Relaxed structures from a DFT study of SiH3 adsorbed on Ru/Si-terminated CsCl-type RuSi(110) precovered with 12.3 F per nm²

They can include metastable forms and reference structures, such as a clean host or a free molecule. Learned potentials proposed many of the starting structures, and made any amorphous part.

A slab (F12H3Ru32Si33), relaxed in rev-vdW-DF2 with the first 32 atoms held:
80
Lattice="10.1525 0 0 -3.3842 9.5719 0 0 0 22.5" pbc="T T F"
Ru 0.846 1.196 6
Si 3.384 1.196 6
Ru 5.922 1.196 6
Si 8.46 1.196 6
Si 0 3.59 6
Ru 2.538 3.59 6
Si 5.076 3.59 6
Ru 7.614 3.59 6
Ru -0.846 5.982 6
Si 1.692 5.982 6
Ru 4.23 5.982 6
Si 6.768 5.982 6
Si -1.692 8.375 6
Ru 0.846 8.375 6
Si 3.384 8.375 6
Ru 5.922 8.375 6
Si 0 0 8.072
Ru 2.538 0 8.072
Si 5.076 0 8.072
Ru 7.614 0 8.072
Ru -0.846 2.393 8.072
Si 1.692 2.393 8.072
Ru 4.23 2.393 8.072
Si 6.768 2.393 8.072
Si -1.692 4.786 8.072
Ru 0.846 4.786 8.072
Si 3.384 4.786 8.072
Ru 5.922 4.786 8.072
Ru -2.538 7.179 8.072
Si 0 7.179 8.072
Ru 2.538 7.179 8.072
Si 5.076 7.179 8.072
Ru 2.506 3.579 9.939
Ru 0.801 1.204 10.037
Ru 4.24 6.027 9.959
Ru 5.971 1.205 10.148
Si 5 3.638 10.133
Ru 7.622 3.552 10.1
Ru -0.823 5.99 10.068
Ru 0.854 8.352 10.053
Ru 5.898 8.434 10.07
Si 3.411 1.196 10.165
Si 8.476 1.193 10.196
Si -0.017 3.606 10.237
Si 1.754 5.941 10.159
Si 6.774 5.947 10.187
Si -1.719 8.406 10.161
Si 3.374 8.395 10.258
Ru 2.563 0.065 12.021
Ru 3.966 2.584 12.007
Ru 5.729 4.853 12.014
Ru 7.577 7.172 12.015
Ru 1.063 4.64 12.099
Si 0.193 7.019 12.134
Ru 2.704 7.051 12.117
Si 6.815 2.357 12.209
Si -3.255 9.566 12.243
Ru -0.76 2.32 12.32
Ru 4.329 9.481 12.415
Si 3.415 4.814 12.802
Si 5.154 7.118 12.786
Si 1.665 2.269 12.879
F 4.4 0.148 13.61
F 6.164 2.764 13.709
F 8.102 5.216 13.671
F -0.259 7.293 13.698
F -2.708 8.902 13.751
H 4.863 9.136 13.943
Si -0.957 4.035 13.996
Si 2.529 9.166 13.955
F 0.446 4.857 14.296
F 2.285 7.573 14.325
Si 8.714 1.273 14.378
F 3.435 4.781 14.426
F 5.367 6.968 14.402
F 1.863 2.16 14.492
H 7.598 1.756 15.194
H 9.732 0.686 15.283
F 6.039 0.143 15.45
F -1.313 3.742 15.536

A slab (F12H3Ru32Si33), relaxed in rev-vdW-DF2 with the first 32 atoms held:
80
Lattice="10.1525 0 0 -3.3842 9.5719 0 0 0 22.5" pbc="T T F"
Ru 0.846 1.196 6
Si 3.384 1.196 6
Ru 5.922 1.196 6
Si 8.46 1.196 6
Si 0 3.59 6
Ru 2.538 3.59 6
Si 5.076 3.59 6
Ru 7.614 3.59 6
Ru -0.846 5.982 6
Si 1.692 5.982 6
Ru 4.23 5.982 6
Si 6.768 5.982 6
Si -1.692 8.375 6
Ru 0.846 8.375 6
Si 3.384 8.375 6
Ru 5.922 8.375 6
Si 0 0 8.072
Ru 2.538 0 8.072
Si 5.076 0 8.072
Ru 7.614 0 8.072
Ru -0.846 2.393 8.072
Si 1.692 2.393 8.072
Ru 4.23 2.393 8.072
Si 6.768 2.393 8.072
Si -1.692 4.786 8.072
Ru 0.846 4.786 8.072
Si 3.384 4.786 8.072
Ru 5.922 4.786 8.072
Ru -2.538 7.179 8.072
Si 0 7.179 8.072
Ru 2.538 7.179 8.072
Si 5.076 7.179 8.072
Ru 0.811 1.204 9.998
Ru 5.946 1.165 10.026
Ru 7.663 3.589 10.019
Ru -0.83 5.987 10.011
Ru 5.907 8.391 10.038
Si 3.329 1.272 10.131
Si 5.174 3.543 10.131
Ru 2.572 3.65 10.067
Ru 4.218 6.04 10.088
Ru 0.885 8.395 10.106
Si 8.432 1.213 10.187
Si 0.024 3.571 10.184
Si 6.788 6.003 10.16
Si -1.64 8.367 10.177
Si 3.373 8.355 10.15
Si 1.621 5.994 10.273
Ru 4.348 2.355 11.945
Ru 2.405 0.2 11.96
Ru 5.938 4.768 11.982
Ru -2.501 7.226 12.022
Ru 9.317 2.35 12.208
Ru 0.729 4.774 12.168
Si 5.193 7.143 12.241
Ru 4.224 9.439 12.193
Si 3.294 4.718 12.292
Ru 2.597 7.122 12.303
Si 1.639 9.484 12.277
Si 10.079 -0.001 12.575
Si 8.436 4.695 12.586
Si 7.545 1.807 13.614
F 6.107 2.688 13.573
Si 0.612 6.682 13.551
F -0.796 7.559 13.62
F 4.288 0.059 13.794
F 2.082 1.766 13.828
F 3.573 4.226 13.85
F 5.565 6.448 13.755
H 3.032 6.9 13.932
Si 0.593 2.459 14.073
F 8.141 4.899 14.201
F -3.204 9.165 14.161
Si 3.621 8.508 14.341
F 1.07 3.997 14.4
F 0.828 6.54 15.128
F 7.649 1.687 15.21
H 4.69 7.993 15.23
H 2.543 9.031 15.207
F 0.225 1.966 15.54

A slab (F12H3Ru32Si33), relaxed in rev-vdW-DF2 with the first 32 atoms held:
80
Lattice="10.1525 0 0 -3.3842 9.5719 0 0 0 22.5" pbc="T T F"
Ru 0.846 1.196 6
Si 3.384 1.196 6
Ru 5.922 1.196 6
Si 8.46 1.196 6
Si 0 3.59 6
Ru 2.538 3.59 6
Si 5.076 3.59 6
Ru 7.614 3.59 6
Ru -0.846 5.982 6
Si 1.692 5.982 6
Ru 4.23 5.982 6
Si 6.768 5.982 6
Si -1.692 8.375 6
Ru 0.846 8.375 6
Si 3.384 8.375 6
Ru 5.922 8.375 6
Si 0 0 8.072
Ru 2.538 0 8.072
Si 5.076 0 8.072
Ru 7.614 0 8.072
Ru -0.846 2.393 8.072
Si 1.692 2.393 8.072
Ru 4.23 2.393 8.072
Si 6.768 2.393 8.072
Si -1.692 4.786 8.072
Ru 0.846 4.786 8.072
Si 3.384 4.786 8.072
Ru 5.922 4.786 8.072
Ru -2.538 7.179 8.072
Si 0 7.179 8.072
Ru 2.538 7.179 8.072
Si 5.076 7.179 8.072
Ru 0.795 1.202 10.041
Ru 7.65 3.556 9.981
Ru -0.837 5.977 9.993
Ru 5.909 8.376 10.029
Ru 5.88 1.151 10.103
Ru 2.546 3.638 10.071
Si 5.173 3.562 10.088
Ru 4.205 6.02 10.148
Si 6.815 6.011 10.138
Si 3.404 8.342 10.129
Si -1.652 8.377 10.123
Ru 0.872 8.371 10.119
Si 8.432 1.217 10.181
Si 0.014 3.574 10.188
Si 1.607 6.01 10.239
Si 3.326 1.327 10.288
Ru 6.11 4.719 11.944
Ru 2.417 0.042 12.014
Ru -2.465 7.214 11.993
Ru 4.411 2.639 12.05
Si 1.878 9.418 12.089
Ru 9.22 2.402 12.218
Si 3.171 4.771 12.16
Ru 0.673 4.856 12.159
Ru 4.299 9.387 12.187
Si 5.246 7.057 12.316
Si 10.123 0.072 12.372
Ru 2.594 7.117 12.351
Si 8.441 4.758 12.747
F 4.375 0.435 13.401
Si 0.616 6.736 13.599
F 2.045 1.734 13.704
Si 7.551 1.719 13.678
F 6.051 2.474 13.716
F 3.623 4.101 13.652
F -0.632 7.827 13.72
F 5.479 6.382 13.843
H 3.04 6.809 13.94
Si 0.575 2.462 14.017
F -3.095 9.191 13.955
Si 3.538 8.505 14.313
F 1.128 3.972 14.358
F 8.214 4.99 14.36
H 2.41 9.088 15.085
F 0.799 6.484 15.168
F 7.725 1.582 15.268
H 4.524 7.995 15.296
F 0.273 1.938 15.489

A slab (F12Ru32Si32), relaxed in rev-vdW-DF2 with the first 32 atoms held:
76
Lattice="10.1525 0 0 -3.3842 9.5719 0 0 0 22.5" pbc="T T F"
Ru 0.846 1.196 6
Si 3.384 1.196 6
Ru 5.922 1.196 6
Si 8.46 1.196 6
Si 0 3.59 6
Ru 2.538 3.59 6
Si 5.076 3.59 6
Ru 7.614 3.59 6
Ru -0.846 5.982 6
Si 1.692 5.982 6
Ru 4.23 5.982 6
Si 6.768 5.982 6
Si -1.692 8.375 6
Ru 0.846 8.375 6
Si 3.384 8.375 6
Ru 5.922 8.375 6
Si 0 0 8.072
Ru 2.538 0 8.072
Si 5.076 0 8.072
Ru 7.614 0 8.072
Ru -0.846 2.393 8.072
Si 1.692 2.393 8.072
Ru 4.23 2.393 8.072
Si 6.768 2.393 8.072
Si -1.692 4.786 8.072
Ru 0.846 4.786 8.072
Si 3.384 4.786 8.072
Ru 5.922 4.786 8.072
Ru -2.538 7.179 8.072
Si 0 7.179 8.072
Ru 2.538 7.179 8.072
Si 5.076 7.179 8.072
Ru 2.517 3.577 9.944
Ru 0.856 1.214 9.959
Ru 4.241 5.998 9.975
Ru 5.917 8.366 9.974
Si 8.506 1.163 10.102
Ru 5.907 1.261 10.132
Ru 7.626 3.539 10.121
Ru -0.802 5.966 10.131
Si -1.742 8.351 10.105
Ru 0.767 8.385 10.136
Si 5.023 3.624 10.168
Si 1.787 5.927 10.174
Si 3.355 8.379 10.21
Si 3.441 1.193 10.25
Si -0.018 3.584 10.265
Si 6.766 5.989 10.269
Ru 2.001 0.303 12.023
Ru 3.755 2.668 12.105
Ru 1.138 4.573 12.127
Ru 5.722 4.819 12.068
Si 0.309 6.903 12.125
Ru 2.722 7.09 12.118
Ru -2.591 7.4 12.082
Ru 4.351 9.456 12.14
Ru -0.613 2.184 12.197
Si 7.107 2.192 12.205
Si 5.227 7.168 12.811
Si 3.439 4.944 12.946
Si 6.564 9.493 13.114
Si 1.64 2.35 13.193
F 6.332 2.793 13.55
F -0.413 7.349 13.537
F 7.989 4.908 13.667
F 4.802 0.49 13.796
Si -1.041 3.744 13.943
Si 2.871 9.351 13.981
F 2.374 7.808 14.328
F 0.22 4.729 14.35
F 5.328 6.986 14.43
F 3.429 4.898 14.562
F 6.76 9.419 14.713
F 1.729 2.334 14.797
F 8.681 3.106 15.332
F 6.793 0.31 15.378
